Computed values

Calculations on HfSSe [P3m1] (-2.4% (0001) biaxial strain, out-of-plane dimension fixed) with rVV10 (remark: without LO-TO splitting) yield a highest optical phonon frequency at Γ of 324 1/cm.
With PBEsol, we obtain for Al₂B₃N₅ [Imm2] (biaxially strained by -2% in the (001) plane) (remark: without LO-TO splitting) a highest optical phonon frequency at Γ of 1063 1/cm.
With PBEsol, we obtain for Sr2CN2Cl2 [C2/m] (remark: without LO-TO splitting) a highest optical phonon frequency at Γ of 2045 1/cm.
Calculations on ordered AuPSe₁.₅S₀.₅ [P1] with HSE06+D3(BJ) (remark: without LO-TO splitting) yield a highest optical phonon frequency at Γ of 532 1/cm.
With r2SCAN, we obtain for Sc₆NiRu₂Ir₃ [C2/m] (uniaxial strain ε = +3% along [010]) (remark: without LO-TO splitting) a highest optical phonon frequency at Γ of 287 1/cm.
Calculations on CaZnGa₂Al [I-4m2] with BEEF-vdW (remark: without LO-TO splitting) yield a highest optical phonon frequency at Γ of 259 1/cm.
Calculations on Cd3S2Se [Pmn21] with r2SCAN (remark: without LO-TO splitting) yield a highest optical phonon frequency at Γ of 290 1/cm.
With PBEsol, we obtain for In₃Ga₂AlAs₆ [C222] (remark: without LO-TO splitting) a highest optical phonon frequency at Γ of 338 1/cm.
With rVV10, we obtain for WTiSe3Te [P3m1] (remark: without LO-TO splitting) a highest optical phonon frequency at Γ of 305 1/cm.
With r2SCAN, we obtain for Ag₂POF₅ [Imm2] (lattice fixed to that of Ag₂AsOF₅) (remark: without LO-TO splitting) a highest optical phonon frequency at Γ of 922 1/cm.
Calculations on Au4SnSiBi4 [Pm] (+0.75% biaxial strain in the (001) plane) with PET-MAD-S 1.6 (machine-learned potential) (remark: without LO-TO splitting) yield a highest optical phonon frequency at Γ of 322 1/cm.
With r2SCAN, we obtain for ordered MgSe₀.₂₅Te₀.₇₅ [I-42m] (biaxially strained by -0.8% in the (001) plane) (remark: without LO-TO splitting) a highest optical phonon frequency at Γ of 299 1/cm.
With PBEsol, we obtain for InB3P4 [P-4m2] (remark: without LO-TO splitting) a highest optical phonon frequency at Γ of 729 1/cm.
Calculations on Sb₃Al₃N₂As₄ [P3m1] with PBEsol (remark: without LO-TO splitting) yield a highest optical phonon frequency at Γ of 599 1/cm.
With r2SCAN, we obtain for W5Ag [Cmmm] (remark: without LO-TO splitting) a highest optical phonon frequency at Γ of 205 1/cm.
Calculations on Co₂C [Pnnm] (uniaxial strain ε = +1.2% along [100]) with HSE06 (remark: without LO-TO splitting) yield a highest optical phonon frequency at Γ of 666 1/cm.
With r2SCAN, we obtain for BiTaO₄ [Cmc2₁] (remark: without LO-TO splitting) a highest optical phonon frequency at Γ of 913 1/cm.
With PBEsol, we obtain for TiSiO4 [I41/a] (remark: without LO-TO splitting) a highest optical phonon frequency at Γ of 894 1/cm.
Calculations on MgMoSe4 [C2/c] (-3% biaxial strain in the (010) plane) with r2SCAN+rVV10 (remark: without LO-TO splitting) yield a highest optical phonon frequency at Γ of 328 1/cm.
With PBEsol, we obtain for Ba2NF [R-3m] (+1.6% biaxial strain in the (0001) plane) (remark: without LO-TO splitting) a highest optical phonon frequency at Γ of 371 1/cm.
With r2SCAN, we obtain for ordered Mg₀.₅Zn₀.₅S₀.₂₅Se₀.₇₅ [P3m1] (uniaxial strain ε = -1% along [11-20]) (remark: without LO-TO splitting) a highest optical phonon frequency at Γ of 374 1/cm.
With r2SCAN, we obtain for HgBe₄S₅ [I-4m2] (remark: without LO-TO splitting) a highest optical phonon frequency at Γ of 638 1/cm.
With PET-OMat-S (machine-learned potential), we obtain for BeZn4S3Te2 [R3m] (-2% biaxial strain in the (10-10) plane) (remark: without LO-TO splitting) a highest optical phonon frequency at Γ of 508 1/cm.
With r2SCAN, we obtain for IrNiIn4 [P4/mmm] (on the lattice of IrNiSn4) (remark: without LO-TO splitting) a highest optical phonon frequency at Γ of 175 1/cm.
With PBEsol, we obtain for Li2MgBr4 [Cmmm] (+0.75% shear strain between [100] and [001]) (remark: without LO-TO splitting) a highest optical phonon frequency at Γ of 343 1/cm.
Calculations on Rh2PtCu3 [Amm2] (+6.75% shear strain between [100] and [010]) with r2SCAN (remark: without LO-TO splitting) yield a highest optical phonon frequency at Γ of 249 1/cm.
Calculations on MnSi4 [Im-3m] (on the lattice of MnGe4) with HSE06 (remark: doubtful; without LO-TO splitting) yield a highest optical phonon frequency at Γ of 338 1/cm.
With PBEsol, we obtain for Li2InAlSeS3 [P1] (remark: without LO-TO splitting) a highest optical phonon frequency at Γ of 427 1/cm.
With r2SCAN, we obtain for Zn₃SSe₂ [I-4m2] (remark: without LO-TO splitting) a highest optical phonon frequency at Γ of 297 1/cm.
Calculations on HfMo3S5Te3 [P3m1] with rVV10 (remark: without LO-TO splitting) yield a highest optical phonon frequency at Γ of 406 1/cm.
Calculations on ZnNS₃ [C2/m] with r2SCAN+D3(BJ) (remark: without LO-TO splitting) yield a highest optical phonon frequency at Γ of 783 1/cm.
Calculations on NaAl₂S₃I [Cm] (biaxially strained by -1.5% in the (001) plane) with PBEsol (remark: without LO-TO splitting) yield a highest optical phonon frequency at Γ of 487 1/cm.